α-cristobalite SiO<sub>2</sub>(101) with a single-silanol density of 4.9 nm⁻², band of the antisymmetric N-H stretch of NH2 bonded to N and Ru (one mode per cell) at the reacting site after the step O-Ru(EtCp)* + N2H4 → O-Ru(NHNH2)* + EtCpH (earlier: Ru(EtCp)(dmpd) binds at O-H and loses dmpd as Hdmpd; dmpd = 2,4-dimethylpentadienyl), slab model with a cell area of 1.6 nm² by rev-vdW-DF2 (remark: the product may have lower forms) => average length of the stretching bonds 1.027 Å